## orthorhombic intermetallic RuCo2Ni3Al6 [Pmm2, #25]
PBEsol+DMFT results
highest long-lived on-site d-electron moment in the paramagnetic (PM) phase: 0.301 μ_B
largest instantaneous d-electron local moment: 1.343 μ_B
quasiparticle mass renormalisation: 1.346